DFT results

With BEEF-vdW, on RPBE's structures, we obtain for a (100)-oriented surface of GaAlO3 (gallium aluminum oxide) (space group P21/m, monoclinic) an adsorption energy of F by BEEF-vdW of 2.20 eV.